1. the product complex of the gas-phase abstraction PtF6 + H → PtF5 + HF, doublet: ωB97M-V//ωB97X-D3(BJ) (remark: not checked against measurements; strong spin-orbit coupling is left out) enthalpy at 298 K relative to the separated reactants -486.0 kJ/mol